When Hf<sub>2</sub>NiRuSi<sub>2</sub> in R-3m is calculated with DFT (PBE) (remark: doubtful: it includes the strain energy of another functional's geometry), the heat of formation is -0.31 eV per atom.